First-principles data

r2SCAN on r2SCAN+rVV10 geometries predicts that a C atom (in C9H15Pt; bonded to H, 2 C and Pt; one of 4 alike) of the adsorbed product of the step Pt(MeCp)Me3 → C9H15Pt* + H* (Pt(MeCp)Me3 dissociates at a C-H bond of the ring's methyl) on 0.25 ML O(hcp)/Ru(0001)-(2×2) (coverage 0.99 per nm²) (remark: the product may have lower forms) has a Bader atomic charge q(C) in the electronic ground state of -0.09 e, a Bader charge of C with the core hole (hole charge included) of -1.24 e, a core-hole-induced increase in the adsorbate's Bader electron count (overestimates CT) of 0.58 and a full span of initial-state C 1s XPS shifts within the set of like atoms (highest − lowest) of 0.29 eV.